DFT results

With HSE06-D3(BJ)//r2SCAN+rVV10 with a CCSD(T) cluster correction, we obtain for the reaction GeH4(g) → GeH3* + H* (dissociative adsorption) at the two atoms of one dimer (bare Si and bare Si) on otherwise H-terminated Si(001)-(2×1) (2.36 nm² slab cell) (remark: r2SCAN+rVV10 missed its lab check on barriers) an activation barrier (from the adsorbed state) of 0.42 eV, a transition-state energy (relative to the separated reactants) of 0.15 eV, a reverse barrier of 2.66 eV and an overall barrier (largest rise from any state to a later one) of 0.42 eV.
With RPBE//r2SCAN+rVV10, we obtain for the etch step (*O)2SiF2 + Cl2(g) → (*O)SiClF2 + *OCl (Cl2 breaking the Si-O back bond; once the site has reacted with 1 HF) on amorphous SiO2 with 4.1 OH per nm² (at the Si that starts bonded to F at 1.57, F at 1.58, O at 1.61 and O at 1.61 Å, whose 1.61 Å bond breaks, 1.45 nm² cell) (remark: r2SCAN+rVV10 missed its lab check on barriers; a lower path may exist; one patch of a glass that a learned potential made; one site of one small amorphous model; the surface is metastable, as it has a lower form) an activation barrier (from the adsorbed state) of 2.61 eV, a transition-state energy (relative to the separated reactants) of 2.72 eV, a reverse barrier of 1.73 eV and an overall barrier (largest rise from any state to a later one) of 2.72 eV.